DFT results

Crystal  Space group  Method  SR exact-exchange weight from optimal tuning [%]  Second central moment of the Wannier function used in the tuning procedure [Å²]
Nowotny–Juza AsLiMg  -  an optimally tuned hybrid (PBE-based)  31.6  3.05
Ba3HgTa2O9  P-3m1  an optimally tuned hybrid (PBE-based)  22.2  1.45
cubic F₆MgZr  -  an optimally tuned hybrid (PBE-based)  45.6  0.59
Ag₂BaGeS₄  I4̄2m  an optimally tuned hybrid (PBE-based)  28.3  2.41
demicheleite-(I) (BiSI)  Pnma  an optimally tuned hybrid (PBE-based)  33.9  3.06
wolframite-type GaTaO4  P2/c  an optimally tuned hybrid (PBE-based)  24.6  1.02
Ba2TeF2  I4/mmm  an optimally tuned hybrid (PBE-based)  36.9  4.40
cadmium thiogallate (CdGa₂S₄)  -  an optimally tuned hybrid (PBE-based)  29.0  2.61
GaRbSnTe₄  I222  an optimally tuned hybrid (PBE-based)  32.5  2.88
AlCuNa₂P₂  Ibam  an optimally tuned hybrid (PBE-based)  22.6  3.15
Be3(AsO4)2·2H2O  C2/c  an optimally tuned hybrid (PBE-based)  32.6  0.89
Nowotny–Juza CdLiP  -  an optimally tuned hybrid (PBE-based)  20.4  3.95
Al₂InP₃  P3m1  an optimally tuned hybrid (PBE-based)  23.8  3.29
Ba2LuO3F  Pnma  an optimally tuned hybrid (PBE-based)  25.0  1.60
Mg₂SSe  R3̄m  an optimally tuned hybrid (PBE-based)  37.1  2.26
rock-salt ClTl  Fm3̄m  an optimally tuned hybrid (PBE-based)  36.3  3.66
vacancy-ordered double perovskite Rb2PdBr6  Fm-3m  an optimally tuned hybrid (PBE-based)  37.4  3.24
Ag₆Al₂Ge₂O₉  P1  an optimally tuned hybrid (PBE-based)  27.8  3.90
defect chalcopyrite Ga₂HgS₄  -  an optimally tuned hybrid (PBE-based)  26.1  2.30
rutile O₂Sn  P4₂/mnm  an optimally tuned hybrid (PBE-based)  25.4  0.85
chalcopyrite GaLiTe₂  I4̄2d  an optimally tuned hybrid (PBE-based)  35.2  2.89
NaBiW2O8  I-4  an optimally tuned hybrid (PBE-based)  22.7  1.11
Ge₄Rb₂Sr  R3m  an optimally tuned hybrid (PBE-based)  24.7  5.60
Be₄MgN₄Zn  R3m  an optimally tuned hybrid (PBE-based)  26.9  1.22